DFT results

At the r2SCAN+U level, monoclinic CaMn3O(PO4)3 [No. 11] shows an average QTAIM atomic volume of Ca of 12.2 Å^3, an average QTAIM atomic volume of Mn of 8.4 Å^3, an average QTAIM atomic volume of P of 2.8 Å^3 and an average QTAIM atomic volume of O of 14.4 Å^3.
At the r2SCAN+rVV10 level, orthorhombic niobium pentafluoride [No. 62] shows an average QTAIM atomic volume of Nb of 8.8 Å^3 and an average QTAIM atomic volume of F of 15.2 Å^3.
According to r2SCAN+rVV10, rhombohedral GST-427 has an average QTAIM atomic volume of Ge of 20.1 Å^3, an average QTAIM atomic volume of Sb of 25.5 Å^3 and an average QTAIM atomic volume of Te of 34.6 Å^3.
At the r2SCAN+rVV10 level, Cs2K2OCl2 [I4/mmm] shows an average QTAIM atomic volume of Cs of 40.5 Å^3, an average QTAIM atomic volume of K of 20.2 Å^3, an average QTAIM atomic volume of O of 18.4 Å^3 and an average QTAIM atomic volume of Cl of 38.9 Å^3.
At the r2SCAN meta-GGA level, CeNi2Si2 [I4/mmm] shows an average QTAIM atomic volume of Ce of 18.6 Å^3, an average QTAIM atomic volume of Ni of 13.7 Å^3 and an average QTAIM atomic volume of Si of 15.4 Å^3.
At the r2SCAN meta-GGA level, Ca6InSi2 [Immm] shows an average QTAIM atomic volume of Ca of 18.0 Å^3, an average QTAIM atomic volume of In of 63.2 Å^3 and an average QTAIM atomic volume of Si of 42.5 Å^3.
At the r2SCAN+rVV10 level, K5NaCl6 [C2/m] shows an average QTAIM atomic volume of K of 20.9 Å^3, an average QTAIM atomic volume of Na of 10.1 Å^3 and an average QTAIM atomic volume of Cl of 38.5 Å^3.
According to r2SCAN+rVV10, triclinic C14H20N2O3S [No. 2] has an average QTAIM atomic volume of C of 9.4 Å^3, an average QTAIM atomic volume of H of 6.4 Å^3, an average QTAIM atomic volume of O of 17.7 Å^3, an average QTAIM atomic volume of N of 13.0 Å^3 and an average QTAIM atomic volume of S of 5.6 Å^3.
According to r2SCAN meta-GGA, tetragonal NiZn has an average QTAIM atomic volume of Ni of 12.0 Å^3 and an average QTAIM atomic volume of Zn of 11.1 Å^3.
According to r2SCAN meta-GGA, orthorhombic Fe2NiAl [No. 71] has an average QTAIM atomic volume of Fe of 12.7 Å^3, an average QTAIM atomic volume of Ni of 15.3 Å^3 and an average QTAIM atomic volume of Al of 6.8 Å^3.
At the r2SCAN meta-GGA level, hexagonal Y8FeIn3 [No. 186] shows an average QTAIM atomic volume of Y of 20.2 Å^3, an average QTAIM atomic volume of Fe of 37.9 Å^3 and an average QTAIM atomic volume of In of 44.5 Å^3.
At the r2SCAN meta-GGA level, tetragonal CaRu2GeSi [No. 107] shows an average QTAIM atomic volume of Ca of 13.2 Å^3, an average QTAIM atomic volume of Ru of 20.4 Å^3, an average QTAIM atomic volume of Ge of 18.4 Å^3 and an average QTAIM atomic volume of Si of 14.6 Å^3.
According to r2SCAN meta-GGA, rhombohedral Ti2Pd3In2 [No. 166] has an average QTAIM atomic volume of Ti of 10.8 Å^3, an average QTAIM atomic volume of Pd of 20.5 Å^3 and an average QTAIM atomic volume of In of 21.4 Å^3.
According to r2SCAN meta-GGA, orthorhombic Ba3Ag9Al2 [No. 71] has an average QTAIM atomic volume of Ba of 29.0 Å^3, an average QTAIM atomic volume of Ag of 25.3 Å^3 and an average QTAIM atomic volume of Al of 17.5 Å^3.
At the r2SCAN meta-GGA level, rhombohedral CaBeAsH [No. 166] shows an average QTAIM atomic volume of Ca of 13.3 Å^3, an average QTAIM atomic volume of Be of 2.8 Å^3, an average QTAIM atomic volume of As of 35.6 Å^3 and an average QTAIM atomic volume of H of 11.1 Å^3.
According to r2SCAN meta-GGA, B11 ZrAg has an average QTAIM atomic volume of Zr of 19.0 Å^3 and an average QTAIM atomic volume of Ag of 21.0 Å^3.